First-principles data

## bcc W(100)/rhombohedral AlF3(01-12) interface
r²SCAN+rVV10 results
shortest nearest-neighbor distance across the interface: 2.05 angstrom
interfacial dipole shift: -1.66 eV

## fcc Au(100)/monoclinic Ga2Se3(010) interface
r²SCAN+rVV10 results
shortest nearest-neighbor distance across the interface: 2.47 angstrom
interfacial dipole shift: 0.324 eV

## TaN(11-20) (P-6m2)/hexagonal CuS(0001) interface
r²SCAN+rVV10 results
shortest nearest-neighbor distance across the interface: 1.91 angstrom

## tetragonal TaO2(100)/scheelite-type CaZnF4(112) interface
r²SCAN+rVV10 results
shortest nearest-neighbor distance across the interface: 1.86 angstrom
interfacial dipole shift: 0.947 eV

## trigonal PtSe2(0001)/rhombohedral Sb2Te2Se(0001) interface
r²SCAN+rVV10 results
shortest nearest-neighbor distance across the interface: 3.48 angstrom
interfacial dipole shift: 0.264 eV

## fcc Al(111)/hexagonal TlInS2(0001) interface
r²SCAN+rVV10 results
shortest nearest-neighbor distance across the interface: 2.89 angstrom
interfacial dipole shift: 0.483 eV

## 1T-PtTe2(0001)/tetragonal AgAlSe2(101) interface
r²SCAN+rVV10 results
shortest nearest-neighbor distance across the interface: 2.79 angstrom
interfacial dipole shift: -0.343 eV

## trigonal PtSe2(0001)/cubic BAs(110) interface
r²SCAN+rVV10 results
shortest nearest-neighbor distance across the interface: 2.14 angstrom
interfacial dipole shift: -0.000671 eV

## Pm-3m MgPd(110) on Fm-3m ZrO2(111)
r²SCAN+rVV10 results
shortest nearest-neighbor distance across the interface: 2.03 angstrom
interfacial dipole shift: 0.351 eV

## orthorhombic BaCO3(001)/tetragonal Ba2TiSi2O8(110) interface, fit 2
r²SCAN+rVV10 results
shortest nearest-neighbor distance across the interface: 2.01 angstrom

## rock-salt LaBi(100)/rock-salt LuN(100) interface, fit 2
r²SCAN+rVV10 results
shortest nearest-neighbor distance across the interface: 2.50 angstrom
interfacial dipole shift: 0.717 eV

## hexagonal NbB2(0001)/trigonal La2O2Se(0001) interface
r²SCAN+rVV10 results
shortest nearest-neighbor distance across the interface: 2.15 angstrom
interfacial dipole shift: 2.42 eV

## fcc Cu(110)/SiC(110) (F-43m) interface
r²SCAN+rVV10 results
shortest nearest-neighbor distance across the interface: 2.08 angstrom
interfacial dipole shift: -0.683 eV

## I-4 ZnAl2Te4(100) on Fd-3m Si(100), fit 2
r²SCAN+rVV10 results
shortest nearest-neighbor distance across the interface: 2.43 angstrom
interfacial dipole shift: 0.356 eV

## Fm-3m Au(100) on P-3m1 La2O2S(0001)
r²SCAN+rVV10 results
shortest nearest-neighbor distance across the interface: 2.32 angstrom
interfacial dipole shift: 1.39 eV

## monoclinic BiVO4(110)/cubic Si(111) interface
r²SCAN+rVV10 results
shortest nearest-neighbor distance across the interface: 1.66 angstrom

## orthorhombic W2C(010)/triclinic Ca2V2O7(100) interface
r²SCAN+rVV10 results
shortest nearest-neighbor distance across the interface: 1.95 angstrom
interfacial dipole shift: 0.193 eV

## hexagonal Hf(0001)/cubic ZnS(110) interface
r²SCAN+rVV10 results
shortest nearest-neighbor distance across the interface: 2.45 angstrom
interfacial dipole shift: 0.516 eV

## hexagonal C(0001)/cubic HfO2(111) interface
r²SCAN+rVV10 results
shortest nearest-neighbor distance across the interface: 3.02 angstrom
interfacial dipole shift: -0.290 eV

## I4/m Nb4N5(100) on P63mc InN(0001)A
r²SCAN+rVV10 results
shortest nearest-neighbor distance across the interface: 1.87 angstrom
interfacial dipole shift: -1.18 eV

## cubic VN(100)/c-BN(100) interface
r²SCAN+rVV10 results
shortest nearest-neighbor distance across the interface: 1.51 angstrom
interfacial dipole shift: -0.943 eV

## P63/mmc PdTe(10-10) on P21/c La2Si2O7(001)
r²SCAN+rVV10 results
shortest nearest-neighbor distance across the interface: 2.06 angstrom
interfacial dipole shift: 0.657 eV

## cubic GaAs(110)/cubic PbTiO3(110) interface
r²SCAN+rVV10 results
shortest nearest-neighbor distance across the interface: 1.92 angstrom
interfacial dipole shift: 1.45 eV

## Fm-3m Ag(110) on P213 ZrOS(110)
r²SCAN+rVV10 results
shortest nearest-neighbor distance across the interface: 2.48 angstrom
interfacial dipole shift: -0.274 eV